Calculated properties

[r2SCAN shifted to the HSE06 gap] CsLiN2H4S2O6 [P-1]: onset of direct absorption at 1 per μm = 7.95 eV, calculated onset above band gap = 0.68 eV, onset of direct absorption at 10 per μm = 9.05 eV, direct absorption at 589 nm = 0.00 per μm, efficiency of an ideal solar cell 0.5 μm thick by direct absorption = 0.0 %
[r2SCAN+rVV10 shifted to the HSE06 gap] C4H10BaN8O6 [P-1]: onset of direct absorption at 1 per μm = 3.14 eV, calculated onset above band gap = 0.00 eV, onset of direct absorption at 10 per μm = 3.19 eV, direct absorption at 589 nm = 0.00 per μm, efficiency of an ideal solar cell 0.5 μm thick by direct absorption = 2.6 %